## CoSi (space group P213), free-standing 0.66 nm thick (100) film, 12 atomic layers, both faces Co/Si-terminated and cut 1.32 Å above the next Co/Si layer, 300 K, current along the more conductive in-plane <100> axis
RPBE on rescaled r2SCAN geometries results
remark: not checked against measurements; functionals differ widely on its moments
width-normalized ballistic conductance: 4.34 G₀/nm
ballistic conductance per unit cross-sectional area: 0.503 ×10¹⁵ S/m²
ballistic conductance per area normalized to the bulk value: 6.68
σ/σ_bulk in the constant relaxation time approximation with τ = τ_bulk: 8.19
ratio of majority-spin to total ballistic conductance: 69 %

## reaction Al(CH3)3* → Al(CH3)2* + CH3* on Al-terminated θ-CuAl2(001) precovered with 1.6 hfac per nm², 1.83 nm² cell, hfac: hexafluoroacetylacetonate
r2SCAN+rVV10//rev-vdW-DF2 results
remark: the same calculation in rev-vdW-DF2 missed its lab check on clean surfaces' barriers; the barrier may be far too high, as the path may not begin at the reactant's lowest pose; the surface itself rearranges; the layer rearranges into a higher form than its reference, and a lower one may exist
transition-state level on the energy profile, with the gas-phase reactant as zero: -0.93 eV

## Al at a (10-11)[1-210] STGB in hcp Ru, solute in place of Ru, solute density per area 1.52 nm⁻²
r2SCAN + Landauer transport results
remark: this method missed its lab check on pure metals' clean boundaries; may not be converged
ΔγGB (specific resistance change from the clean GB): 0.183 fΩ m²
resistance-area product: 0.467 fΩ m²
average probability of electron reflection: 43.1 %
Landauer conductance per unit cross-sectional area: 0.9239 ×10¹⁵ S/m²

## amorphous InGaZnO4 of low density (5.53 g/cm³), O atom (bonded to 3 In and 1 Ga; to 3 In without the defect; 3.89 Å from the defect) at an O vacancy (charge 0; the missing O was bonded to 1 In, 1 Ga and 2 Zn; nearest metals In at 1.9 Å, Zn at 2.0 Å, Zn at 2.2 Å, Ga at 2.3 Å and Zn at 3.6 Å)
LAK on r2SCAN geometries results
remark: such values missed their lab check; a learned potential made the glass
C_Q(¹⁷O): 3.11 MHz

## alpha-aluminium oxide (space group R-3c, #167), H replacing O, net charge -1, off-centre H in the optimised geometry, akin to an interstitial with an adjacent vacancy
r²SCAN results
d(H–Al) for the 4th closest Al atom among the neighbours of H and of its initial site: 2.60 Å
stretching constant k(H–Al) for the 4th nearest Al among atoms neighboring H or its starting site: -0.1 eV/Å²
d(H–Al) for the 5th closest Al atom among the neighbours of H and of its initial site: 3.46 Å
stretching constant k(H–Al) for the 5th nearest Al among atoms neighboring H or its starting site: -0.6 eV/Å²

## tricarbonyl(2,3-dimethylbutadiene)ruthenium adsorbed on bare α-MoO3(010), adsorbed as the whole molecule, 0.77 per square nanometre
r2SCAN+rVV10 results
remark: the gap nearly closes, so it's sensitive to the cell and method
d_min(Ru_ads···O_surf), nonbonded: 3.43 Å
largest Ru-C bond length change, adsorbed minus free molecule: 0.014 Å

## α-cristobalite SiO2(101) surface with 4.9 Cl atoms per nm², reaction SiMe3(NMe2) → SiMe3* + NMe2* (opening one of the surface's Si-O bonds; SiMe3(NMe2) = (dimethylamino)trimethylsilane), at a gas pressure of 10 Pa, in a 1.63 nm² simulation cell
transition-state theory on HSE06-D3(BJ)//r2SCAN+rVV10 results
remark: r2SCAN+rVV10 missed its lab check on sticking probabilities; the product can fall back, so it assumes a further step that takes 1 s; with estimated vibrations
log10 of the net rate per site in s⁻¹ at 150 °C, for this reaction in the absence of competing ones: -42.2
log10 of the net rate per site in s⁻¹ at 250 °C, for this reaction in the absence of competing ones: -37.3
log10 of the net rate per site in s⁻¹ at 350 °C, for this reaction in the absence of competing ones: -33.9
log10 of the net rate per site in s⁻¹ at 450 °C, for this reaction in the absence of competing ones: -31.5

## the gas-phase dissociative electron attachment e⁻ + TeF4 → TeF3⁻ + F
PBE0-D3(BJ)//ωB97X-D3(BJ) results
remark: not checked against measurements
thermodynamic threshold energy at 0 K: 1.30 eV

## monoclinic HfO2 (space group P21/c), Sr on Hf's site, net spin 1 μB at charge +1 and 0 μB at charge 0, in a metastable form at charge 0
HISS results
remark: the host also self-traps holes; such barriers missed their lab check, and real ones can be far lower
classical hole capture barrier at charge 0 from the configuration coordinate diagram: 0.01 eV
activation barrier for capture of a hole at charge 0, Marcus model: 0.02 eV

## amorphous InZnO_x (In/Zn = 1/3), O atom (bonded to 4 Zn at 1.92 to 2.17 Å), defect-free, melt-quenched sample 1
HSE06 on r2SCAN geometries results
remark: such values missed their lab check; a learned potential made the glass
C_Q(¹⁷O): -2.18 MHz

## Hf5Si3 (space group P63/mcm, #193)
RPBE//rev-vdW-DF2 results
formation energy from the elements: -0.72 eV atom⁻¹
experiment: formation enthalpy = -133.5 kcal/mol (298 K)

## NH2/NH-terminated amorphous Si3N4 (4.3 NH2/nm², 4.3 NH/nm²), reaction SiH2I2 → SiH2I* + I*, surface cell area 1.16 nm²
optB88-vdW//r2SCAN+rVV10 results
remark: r2SCAN+rVV10 missed its lab check on barriers; its edge-sharing tetrahedra may be unusually reactive; one patch of a glass that a learned potential made; the adsorbed molecule has a nearly broken bond; the slab has a lower form
activation barrier relative to the adsorbed state: 0.89 eV